First-principles data

According to PBEsol, InYAl4N6 in Cm has a mean distance between the yttrium site and the 4 closest atoms of 2.186 Å. According to PBEsol, MgYGaSnN4 in Pm has a mean distance between the yttrium site and the 4 closest atoms of 2.229 Å. At the PBE level, YGa2AlN4 in Pm shows a mean distance between the yttrium site and the 4 closest atoms of 2.217 Å.